Calculated properties

According to DD-RSH-CAM, Be_Zn in orthorhombic ordered Mg0.5Zn0.5O in Pmc21 (ordered phase of the alloy) has a full width at half maximum of the emission band at 300 K for electron capture at charge +1 of 0.76 eV.
According to DD-RSH-CAM, interstitial Ni in MgZnSe2 in P-4m2 (an ordered alloy) (remark: a lower state may be missing; this method missed its lab check on levels) has a full width at half maximum of the emission band at 300 K for electron capture at charge +2 of 0.35 eV.